Simulation summary

Formula, Case, Theory, Remark, Result
"dried amorphous SiO2, with strained, exposed Si and 1.4 free OH per nm²", "HfCl4 adsorbed on a full inhibitor layer of aniline (bound by aniline → C6H6N* + H*; 1.4 per nm²), 1.45 nm² cell", HSE06-D3(BJ)//r²SCAN+rVV10, not checked against measurements; one patch of a glass that a learned potential made; the slab has a lower form, E_ads of the molecule (negative = bound) -1.32 eV
SiMe3(OH) adsorbed on amorphous Al2O3 with 7.2 OH per nm², "coverage 0.90 per nm², intact", RPBE-D3//r²SCAN+rVV10, "not checked against measurements; one small patch, and a learned potential made the glass; the surface is metastable, as it has a lower form", "E_slab+ads − E_slab − E_ads,free -1.11 eV"